Calculations on tetragonal Ce2PbPd2 (P4/mbm) with r²SCAN yield a largest atomic moment of 0.95 μB, a magnetisation of 0.00 T, a size of the spin polarisation at Fermi level of 0.00 % and a lead of parallel spins over the best other order of -15 meV per magnetic atom.

Calculations on rhombohedral As2SiTe4 (R-3m) with r²SCAN yield a net magnetic moment of 0.00 μB/atom.

With r²SCAN, we obtain for the (010) surface of Pr3Ni (Pnma) (remark: on (010), O next to Pr, H to Ni and Pr) an energy of H2O's fragments side by side in r2SCAN of -2.93 eV.

With LDA, we obtain for Mg8Sc15AlO32 (R-3m) (compare: mixture) a calculated band gap in LDA of 3.90 eV.

With r²SCAN, we obtain for the (11-22) surface plane of trigonal O9Sc2Ti4 (P-3c1) a work function of 3.01 eV.

Calculations on beta-GeTa3 with r²SCAN yield an elongation of the equilibrium shape of 1.13, a flatness of the equilibrium shape of 1, a share of the equilibrium shape on its main form of face of 41.2 %, a mean surface energy of the equilibrium shape of 2.38 J/m², a formation energy of a 5 nm particle of -0.003 eV per atom and a sphericity of the equilibrium shape of 0.94.

Calculations on orthorhombic AlAs2K2Na (Ibam) with r²SCAN yield a density of 2.84 g/cm³, an energy above competing phases of -62 meV/atom and a cohesive energy of 2.75 eV/atom. As measured, AlAs2K2Na (Ibam) has a density of 2.85 g/cm³ (orthorhombic, X-ray density).

Calculations on Cl at an interstitial site (Cl_i) in triclinic In4O12Sn3 (P-1) with the study of a defect (r2SCAN, against HSE06's band edges) yield a defect's formation energy in mid-gap, under the growth that favours it of 4.66 eV and an interstitial's formation energy in mid-gap, from its element of 3.46 eV.

Calculations on orthorhombic GeO6Rb2Te (Imma) with HSE06 yield a calculated band gap of 1.71 eV.

Calculations on a neutral Ti vacancy in TiRe3 (Immm) (Ti-rich) with r²SCAN yield a formation energy of 3.73 eV.

Calculations on trigonal C2HfTa3 (P-3m1) with r²SCAN yield a mean surface energy of the equilibrium shape of 2.43 J/m², a flatness of the equilibrium shape of 1, an elongation of the equilibrium shape of 1.07, a sphericity of the equilibrium shape of 0.88 and a formation energy of a 5 nm particle of -0.350 eV per atom.

With HSE06, we obtain for orthorhombic magnesium ferrite (Imma) a calculated band gap of 2.72 eV.